Calculated properties

When the reactant complex of the gas-phase reaction Mo(cyclo[CH2CHCHCHCHCHCH])(CO)2 + Si(OH)(OSiH3)3 → MoH(OSi(OSiH3)3)(cyclo[CH2CHCHCHCHCHCH])(CO)2 (singlet; second reactant: a molecular model of a lone silanol; surface modeled: silica) is calculated with PW6B95-D3(BJ)//ωB97X-D3(BJ) (remark: not checked against measurements), the enthalpy relative to the separated reactants at 298 K is -132.9 kJ/mol.
We ran r2SCAN on HSE06 geometries on a Ti atom occupying a Hf lattice site paired with a F atom occupying an O lattice site in hafnia (space group Pca2₁) (charge -1, spin 1, on the O site with 3 Hf at a mean 2.10 Å, about C1 symmetry, nucleus: O with 3 Hf at 2.10 to 2.16 Å and 1 Ti at 2.16 Å, 2.16 Å from the atom with the most spin) (remark: the electron may be partly the host's own) and found that its ¹⁷O quadrupolar coupling constant C_Q is -1.36 MHz and its net spin within the atom's Voronoi cell is 0.032 electrons.
We ran r2SCAN+rVV10 on one He atom in amorphous-phase In₂O₃ (static structure, most stable location in one simulation box, center-to-nearest-atom distance in undisturbed glass: 2.16 Å, shortest contact: He···O 2.27 Å) (remark: a learned potential made the glass) and found that its guest harm. vib. freq. (highest, glass fixed) is 490 cm⁻¹, its 2nd highest harmonic frequency of the guest (host atoms fixed) is 300 cm⁻¹ and its 3rd highest harmonic vibrational wavenumber of the guest in the rigid glass is 240 cm⁻¹.
When the step in which adsorbed Al(CH₃)₂ and adsorbed RuCl₂(CO)₃ react to give adsorbed Al(CH₃)₂Cl and adsorbed RuCl(CO)₃ on Al/Ru-terminated RuAl(110) is calculated with RPBE//rev-vdW-DF2 (remark: the saddle is only one stage's, and another may be higher; the barrier may be too low, as DFT didn't follow the whole path; the barrier may be far too high, as the path may not begin at the reactant's lowest pose; DFT didn't follow the whole path), the activation energy relative to the separately adsorbed reactants is 2.49 eV.
We ran ωB97M-V//ωB97X-D3(BJ) on the gas-phase reaction HfCp2Cl2 + cyclo[CH2SiH2CH2SiH2] → Hf(CH2SiH2CH2SiH2(cyclo[CHCHCHCHCH]))CpCl2 (second reactant: a molecular model of a carbosilane ring of two Si; surface modeled: a low-k organosilicate) (remark: not checked against measurements; another of the model's groups binds in the highest saddle, which may lie too low) and found that its ΔH‡(298 K) relative to separated reactants on the singlet surface is 205.2 kJ/mol.
When γ-polytype InSe (R3m) where Sn occupies 3.12% of the In sites, dopant density 5.3 × 10²⁰ cm⁻³ (bulk layered crystal, periodic array of neutral dopants, site beside 3 Se and 1 In (in its layer's upper half, along z), at the undoped r2SCAN+rVV10 lattice, site symmetry m, no spin-orbit coupling) is calculated with LAK on r2SCAN+rVV10 geometries (remark: not checked against measurements; another form is close in energy, and other methods may prefer it), the doping-induced valence band edge shift (aligned at the host cores) is -0.020 eV, the spectral weight retained by the valence band edge is 98 %, the tin character of the valence band edge is 0.6 % and the valence band edge spin splitting (minority minus majority) is 0.011 eV.
We ran transition-state theory on RPBE with r2SCAN+rVV10's prefactor on a H monomer on Re(0001) (remark: the same calculation in r2SCAN+rVV10 missed its lab check on barriers) and found that its adatom hop rate per path along the easy diffusion direction at 25 °C is 1.5e+10 s⁻¹, its adatom hop rate per path along the easy diffusion direction at 100 °C is 6.2e+10 s⁻¹, its adatom hop rate per path along the easy diffusion direction at 250 °C is 3.1e+11 s⁻¹ and its adatom hop rate per path along the easy diffusion direction at 400 °C is 7.8e+11 s⁻¹.
We ran r2SCAN+rVV10 on an R-type H-WTe₂ homobilayer undergoing interlayer translation from AbA BcB to AbA CaC registry (bottom-up stacking notation, uppercase anions) (remark: not checked against measurements) and found that its change in the potential step ΔV = V(vacuum above) − V(vacuum below) is 100.4 mV, its magnitude of ΔP_2D/2 on switching (out-of-plane dipole per unit area) is 0.445 pC/m, its binding energy per area between adjacent layers is 21.11 meV/Å^2, its sliding energy barrier is 17.85 meV per unit cell, its activation energy per unit area for layer sliding is 1.644 meV/Å^2 and its theoretical shear strength for interlayer slip is 407 MPa.
When an ordered monolayer of the alcohol C4H10O (R-OH → RO* + H*, R = butyl, H* on a surface anion) on bare tetragonal SrTiO3(001), SrO-ended (packing density 4.95 molecules/nm², 3 per supercell) is calculated with r2SCAN+rVV10 on rev-vdW-DF2 geometries (remark: not checked against measurements), the average reaction energy per adsorbate (uncoated surface and gas as reference, negative = favourable) is -1.56 eV.
When the decomposition of surface-bound Ta(CH₃)₃Cl₂ to surface-bound Ta(CH₃)₃Cl and Cl on Si-terminated TaSi₂(101̄2) bearing an Cl precoverage of 7.9 per nm² (lateral cell area: 1.53 nm²) is calculated with harmonic transition-state theory on r2SCAN+rVV10//rev-vdW-DF2 (remark: the same calculation in rev-vdW-DF2 missed its lab check on clean surfaces' barriers; the surface itself rearranges; the layer rearranges into a lower form than its reference; the layer has a lower arrangement that the search missed; counts from the reactant's rearranged layer; the top may be too high, as its layer is in a higher form than the reactant's; may include a further rebuilding of the surface; no saddle was found on the path; may be too fast, as any rise to the separated fragments isn't counted), the log₁₀ of the forward rate constant k_f (s⁻¹) at 200 °C is 1.4, the log₁₀ of the forward rate constant k_f (s⁻¹) at 300 °C is 3.8 and the log₁₀ of the forward rate constant k_f (s⁻¹) at 400 °C is 5.5.
We ran binary-encounter-Bethe (BEB) theory on G0W0 levels//ωB97X-D3(BJ) on gaseous Si(vinyl)F3 (name: trifluoro(vinyl)silane) (remark: not checked against measurements) and found that its E(σ_max) for electron-impact ionization is 95 eV.
When an O atom (of a hydroxyl; neighbours Ga at 1.92 Å (which has 5 O), Zn at 2.09 Å (4 O), Zn at 2.13 Å (4 O); H at 0.979 Å; 0.98 Å from the defect) at interstitial H (charge +1; as a hydroxyl; nearest metals Zn at 2.4 Å, Zn at 2.4 Å, Zn at 2.4 Å, Ga at 2.4 Å and In at 2.7 Å) in InGaZnO₄ in a low-density amorphous state at 5.53 g/cm³ (broadening of 1 eV, energy axis shifted so the ZnO peak matches experiment) is calculated with LAK with a full core hole on r2SCAN geometries (remark: not checked against measurements; a learned potential made the glass), the oxygen K-edge photoabsorption cross section at peak 1 of 2 is 1.47 Mb and the X-ray absorption cross-section σ at the 2nd of 2 O K-edge peaks is 1.42 Mb.